DFT results

In vacancy near the Al2O3/cation-terminated In0.5Ga0.5As(001) interface, in the In0.5Ga0.5As slab, 0.3 Å away from its lower cation-terminated (001) boundary with Al2O3 (interface no. 2), bonded neighbours 2 As and 3 O by TASK (remark: one site in one model; one charge is only metastable; includes a wider rearrangement of the stack; not converged with the cell's size; the same calculation in HSE06 missed its lab check) -> transition level above valence band of In0.5Ga0.5As (0/-1) -0.38 eV, transition level above valence band of In0.5Ga0.5As (-1/-2) 1.22 eV, transition level above valence band of In0.5Ga0.5As (-1/-3) 0.97 eV